Calculated properties

SnGeBi2Sb2Te8 [P2] | PBE | mean atomic volume 35.0 Å3/atom
Al1 Ga3 In2 Sb6 [P3m1, trigonal] | rev-vdW-DF2 | mean atomic volume 31.6 Å3/atom
MgSnP2 [R3m] | LDA+SOC | mean atomic volume 24.4 Å3/atom
C1 Ge1 Si2 [Cm, monoclinic] | PBEsol | mean atomic volume 15.0 Å3/atom
Cu1 Pt1 Sn2 [Pnnm, orthorhombic], -1.5% equibiaxial strain in (001) | PBE | longest Pt bond length in the first coordination shell 2.765 angstrom
S1 Se1 Zn2 [Cm, monoclinic] | WC (remark: doubtful: it includes the strain energy of another functional's geometry) | ΔH$_f$ -0.76 eV/atom
Al2 As1 In1 N2 [P3m1, trigonal] | PET-OMat-S (machine-learned potential) | K$_0$ 95 GPa
Cd1 Hg1 S1 Te1 [R3m, rhombohedral], at 1 GPa | Stillinger-Weber (force field) | mean atomic volume 28.4 Å3/atom
Al1 Co1 Pt1 Ti1 [Pmmm, orthorhombic], -2.4% equibiaxial strain in (001) | r2SCAN | N(E) within ~0.2 eV of E$_F$ 0.442 states/eV per atom | ⟨v$_F$⟩ 4.043 10⁵ m/s | spin polarisation of the electronic states near the Fermi level 66.91 % | maximum site-projected spin moment 1.479 μB
InCuGa2O4 [P-6m2] | PBE+U | theoretical VBM–CBM gap 0.00 eV
Al3 La2 O9 Y1 [Cmmm, orthorhombic], +0.8% equibiaxial strain in (001) | PBEsol | longest Al bond length in the first coordination shell 1.902 angstrom | lattice strain perpendicular to the (001) planes -0.545 %
AlTaN2O [C2/m], +2.4% biaxial strain in the (001) plane, other dimensions held | LAK | theoretical E$_g$^dir 2.051 eV